DFT results

| formula | system | method | remark | isotropic ⁵⁹Co hyperfine coupling a [MHz] | axial ⁵⁹Co hyperfine coupling b (A∥ = a + 2b) [MHz] |
|---|---|---|---|---|---|
| 4H-SiC | interstitial Co, 4H polytype, charge +1, spin 1, about C3v symmetry, nucleus: Co with 6 C at 2.12 to 2.29 Å and 6 Si at 2.12 to 2.53 Å, part of the defect and with the most spin | DD-PBE0 on HSE06 geometries | transition-metal guests' couplings missed their lab check; the orbital term is left out, and may be large | -137 | -2.84 |